Computed values

RuCu3Al8 (C2, monoclinic) was studied in MACE-MPA-0 (machine-learned potential) (remark: without LO-TO splitting), where its top optical phonon equals 336 cm⁻¹.

FeSi-type RuSi ((001)-plane biaxial strain: +1.5%) was studied in CHGNet 0.3.0 (machine-learned potential) (remark: without LO-TO splitting), where its top optical phonon equals 190 cm⁻¹.